Computed values

The reaction SiHCl3(g) → SiHCl2* + Cl* (dissociative adsorption; the two halves go to the two atoms of one dimer) at whichever two nearby dimer atoms give the lowest path (bare Si and bare Si) on clean Si(001)-2x1 with its in-plane lattice constant changed by +1.5% (2.44 nm² simulation cell) was studied in transition-state theory on r2SCAN+rVV10 (remark: this method missed its lab check on barriers; a barrierless path may exist), where its log10 of the rate of crossing the barrier in s⁻¹ (from the gas at 1 Torr, per free site, 400 °C) equals 2.4, its log10 of the rate of crossing the barrier in s⁻¹ (from the gas at 1 Torr, per free site, 600 °C) equals 2.2, its log10 of the rate of crossing the barrier in s⁻¹ (from the gas at 1 Torr, per free site, 800 °C) equals 2.1, its log10 of the rate of crossing the barrier in s⁻¹ (from the gas at 1 Torr, per free site, 1000 °C) equals 2.0, its log10 of the rate constant of crossing the barrier in s⁻¹ (from the adsorbed state, 400 °C) equals 10.9 and its log10 of the rate constant of crossing the barrier in s⁻¹ (from the adsorbed state, 600 °C) equals 11.1.
The reaction Si2H6(g) → Si2H5* + H* (dissociative adsorption) at two bonded surface atoms (bare Ge and bare Ge) on Ge(110) surface with all other surface sites capped by H (1.36 nm² simulation cell) was studied in transition-state theory on HSE06-D3(BJ)//r2SCAN+rVV10 with a CCSD(T) cluster correction (remark: r2SCAN+rVV10 missed its lab check on barriers), where its log10 of the rate of crossing the barrier in s⁻¹ (from the gas at 1 Torr, per free site, 300 °C) equals -1.5, its log10 of the rate of crossing the barrier in s⁻¹ (from the gas at 1 Torr, per free site, 400 °C) equals -1.0, its log10 of the rate of crossing the barrier in s⁻¹ (from the gas at 1 Torr, per free site, 500 °C) equals -0.6, its log10 of the rate constant of crossing the barrier in s⁻¹ (from the adsorbed state, 300 °C) equals 5.0, its log10 of the rate constant of crossing the barrier in s⁻¹ (from the adsorbed state, 400 °C) equals 6.0 and its log10 of the rate constant of crossing the barrier in s⁻¹ (from the adsorbed state, 500 °C) equals 6.8.
The etch step (*O)2SiF2 + HCOOH(g) → (*O)SiF2(OCHO) + *OH (HCOOH breaking the Si-O back bond; once the site has reacted with 1 HF) on amorphous SiO₂ with a surface OH density of 4.1 nm⁻² (site: Si, initial bonds: F 1.57 Å, F 1.58 Å, O 1.60 Å, O 1.61 Å, bond broken: 1.61 Å, cell area: 1.45 nm²) was studied in transition-state theory on RPBE//r2SCAN+rVV10 (remark: r2SCAN+rVV10 missed its lab check on barriers; one patch of a glass that a learned potential made; one site of one small amorphous model; the surface is metastable, as it has a lower form), where its log10 of the rate of crossing the barrier in s⁻¹ (from the gas at 1 Torr, per free site, 25 °C) equals -13.7, its log10 of the rate of crossing the barrier in s⁻¹ (from the gas at 1 Torr, per free site, 250 °C) equals -7.5, its log10 of the rate of crossing the barrier in s⁻¹ (from the gas at 1 Torr, per free site, 600 °C) equals -4.0, its log10 of the rate constant of crossing the barrier in s⁻¹ (from the adsorbed state, 25 °C) equals -4.9 and its log10 of the rate constant of crossing the barrier in s⁻¹ (from the adsorbed state, 250 °C) equals 2.4.
Within transition-state theory on r2SCAN+rVV10, the reaction SnH4(g) → SnH3* + H* (dissociative adsorption) at the two atoms of one dimer (bare Ge and bare Ge) on clean Si(001)-(2×1) (2.36 nm² simulation cell) (remark: this method missed its lab check on barriers) is found to have a log10 of the rate of crossing the barrier in s⁻¹ (from the gas at 1 Torr, per free site, 800 °C) of 4.3, a log10 of the rate of crossing the barrier in s⁻¹ (from the gas at 1 Torr, per free site, 1000 °C) of 4.1, a log10 of the rate constant of crossing the barrier in s⁻¹ (from the adsorbed state, 400 °C) of 11.0, a log10 of the rate constant of crossing the barrier in s⁻¹ (from the adsorbed state, 600 °C) of 11.2, a log10 of the rate constant of crossing the barrier in s⁻¹ (from the adsorbed state, 800 °C) of 11.4 and a log10 of the rate constant of crossing the barrier in s⁻¹ (from the adsorbed state, 1000 °C) of 11.5.
Within transition-state theory on HSE06-D3(BJ)//r2SCAN+rVV10, the reaction GeH4(g) → GeH3* + H* (dissociative adsorption) at the two atoms of one dimer (bare Si and bare Si) on clean Si(001)-2×1, with one C atom just under the site (2.36 nm² cell) (remark: r2SCAN+rVV10 missed its lab check on barriers; a barrierless path may exist) is found to have a log10 of the rate of crossing the barrier in s⁻¹ (from the gas at 1 Torr, per free site, 600 °C) of 4.4, a log10 of the rate of crossing the barrier in s⁻¹ (from the gas at 1 Torr, per free site, 800 °C) of 4.2, a log10 of the rate of crossing the barrier in s⁻¹ (from the gas at 1 Torr, per free site, 1000 °C) of 4.1, a log10 of the rate constant of crossing the barrier in s⁻¹ (from the adsorbed state, 400 °C) of 10.1, a log10 of the rate constant of crossing the barrier in s⁻¹ (from the adsorbed state, 600 °C) of 10.5 and a log10 of the rate constant of crossing the barrier in s⁻¹ (from the adsorbed state, 800 °C) of 10.8.
The etch step *NH + HF(g) → F (on 1 Al) + *NH-H (HF splitting its H-F bond) on F/H-terminated AlN(10-10) (one F per surface Al, one H per surface N) (lateral cell size: 0.93 nm²) was studied in transition-state theory on rev-vdW-DF2//r2SCAN+rVV10 (remark: not checked against measurements), where its log10 of the rate of crossing the barrier in s⁻¹ (from the gas at 1 Torr, per free site, 25 °C) equals -17.8, its log10 of the rate of crossing the barrier in s⁻¹ (from the gas at 1 Torr, per free site, 250 °C) equals -9.3, its log10 of the rate of crossing the barrier in s⁻¹ (from the gas at 1 Torr, per free site, 600 °C) equals -4.6, its log10 of the rate constant of crossing the barrier in s⁻¹ (from the adsorbed state, 25 °C) equals -15.2, its log10 of the rate constant of crossing the barrier in s⁻¹ (from the adsorbed state, 250 °C) equals -3.7 and its log10 of the rate constant of crossing the barrier in s⁻¹ (from the adsorbed state, 600 °C) equals 2.4.
The etch step (*N)3Si(NH2) + H2O(g) → (*N)2Si(NH2)(OH) + *NH (H2O breaking the Si-N back bond) on non-crystalline Si₃N₄ with surface concentrations [NH₂] = 4.3 nm⁻² and [NH] = 4.3 nm⁻² (Si site with initial Si-N bond lengths of 1.73, 1.73, 1.79 and 1.79 Å, cleavage of the 1.79 Å bond, 1.16 nm² surface cell) was studied in transition-state theory on rev-vdW-DF2//r2SCAN+rVV10 (remark: r2SCAN+rVV10 missed its lab check on barriers; its edge-sharing tetrahedra may be unusually reactive; one patch of a glass that a learned potential made; one site of one small amorphous model; the surface is metastable, as it has a lower form), where its log10 of the rate of crossing the barrier in s⁻¹ (from the gas at 1 Torr, per free site, 25 °C) equals -1.8, its log10 of the rate of crossing the barrier in s⁻¹ (from the gas at 1 Torr, per free site, 250 °C) equals -0.5, its log10 of the rate of crossing the barrier in s⁻¹ (from the gas at 1 Torr, per free site, 600 °C) equals 0.2, its log10 of the rate constant of crossing the barrier in s⁻¹ (from the adsorbed state, 25 °C) equals -1.0, its log10 of the rate constant of crossing the barrier in s⁻¹ (from the adsorbed state, 250 °C) equals 4.6 and its log10 of the rate constant of crossing the barrier in s⁻¹ (from the adsorbed state, 600 °C) equals 7.5.
Within transition-state theory on HSE06-D3(BJ)//r2SCAN+rVV10, the reaction (O)2AlMe* + H2O → (O)2Al(OH)* + CH4 (co-reactant's ligand exchange; following O-H* + AlMe3 → O-AlMe2* + CH4 and then O-H* + O-AlMe2* → (O)2AlMe* + CH4; the grafted Al is bonded to one Al, two O and one OH of the surface) on hydroxylated alpha-Al₂O₃ (0001) surface with 15.3 bridging OH groups per square nanometre (1.37 nm² simulation cell) (remark: r2SCAN+rVV10 missed its lab check on barriers; a higher saddle may lie on the way) is found to have a log10 of the rate of crossing the barrier in s⁻¹ (from the gas at 1 Torr, per free site, 100 °C) of -5.9, a log10 of the rate of crossing the barrier in s⁻¹ (from the gas at 1 Torr, per free site, 200 °C) of -4.3, a log10 of the rate of crossing the barrier in s⁻¹ (from the gas at 1 Torr, per free site, 300 °C) of -3.3, a log10 of the rate of crossing the barrier in s⁻¹ (from the gas at 1 Torr, per free site, 400 °C) of -2.5, a log10 of the rate constant of crossing the barrier in s⁻¹ (from the adsorbed state, 100 °C) of -3.8 and a log10 of the rate constant of crossing the barrier in s⁻¹ (from the adsorbed state, 200 °C) of -0.5.